Computed values

* orthorhombic CaNi$_3$Zn$_2$ (Cmmm): r2SCAN E$_{form}$ -0.25 eV per atom
* monoclinic Na$_2$CrF$_4$ (P2$_1$/c), (10$\bar{1}$) face: r2SCAN surface formation energy 0.31 J/m^2